First-principles data

| crystal | symmetry | theory | lowest optical phonon at the zone centre (negative if imaginary) [cm⁻¹] |
|---|---|---|---|
| PbCdSn2Te4 | C2/m | PET-OMat-S (machine-learned potential) | 14.29 |
| monoclinic Pb5SSe3Te | #8 | PET-OMAD-S (machine-learned potential) | 31.08 |